formula	space group	case	functional	remark	result
BiNF3	C2/c	-	r²SCAN+rVV10	without LO-TO splitting	highest zone-center phonon 2411 cm⁻¹
Al2ScF9	P-3m1, #164	n-type carriers	r²SCAN + SOC	The electrons are so heavy that they may hop rather than move in bands, which the calculation assumes	Seebeck coefficient at 600 K (doping 1e+18 per cm³) -905 μV/K; Seebeck coefficient at 600 K (doping 1e+19 per cm³) -707 μV/K; Seebeck coefficient at 600 K (doping 1e+20 per cm³) -508 μV/K; Seebeck coefficient at 600 K (doping 1e+21 per cm³) -308 μV/K
AgTaO7Se2	Cmcm, #63	-	r²SCAN and r²SCAN+rVV10	-	highest polar longitudinal frequency 883 cm-1
ThCN	C2/m, #12	-	r²SCAN	-	vibrational free energy (50 K) 67 meV/atom; vibrational free energy (100 K) 65 meV/atom; vibrational free energy (200 K) 53 meV/atom; vibrational free energy (298 K) 33 meV/atom; vibrational free energy (600 K) -67 meV/atom; vibrational free energy (1000 K) -254 meV/atom
TlC3H2Se	P-1, #2	n-type carriers	r²SCAN + SOC	-	Seebeck coefficient at 600 K (doping 1e+18 per cm³) -600 μV/K; Seebeck coefficient at 600 K (doping 1e+19 per cm³) -405 μV/K; Seebeck coefficient at 600 K (doping 1e+20 per cm³) -230 μV/K; Seebeck coefficient at 600 K (doping 1e+21 per cm³) -97 μV/K
Pb2WO5	C2/m	holes	HSE06 + SOC	-	highest power factor over relaxation time (300 K) 8.8 ×10¹⁰ W/(m K² s); highest power factor over relaxation time (600 K) 14 ×10¹⁰ W/(m K² s); highest power factor over relaxation time (900 K) 16 ×10¹⁰ W/(m K² s)
Cu2HgO4	I41/a	-	r²SCAN	-	electron Frohlich coupling 0.650; electron polaron binding 19 meV; electron polaron mass 1.1 m_e; hole Frohlich coupling 1.16; hole polaron binding 34 meV; hole polaron mass 3.6 m_e
MnBaLiO3	Cmcm, #63	-	r²SCAN+U	-	highest phonon frequency 655 cm-1; highest longitudinal phonon frequency at gamma 641 cm-1; mean phonon frequency 310 cm-1; Debye temperature of the mean phonon frequency 595 K; widest phonon gap 0 cm-1; zero point energy 57.7 meV/atom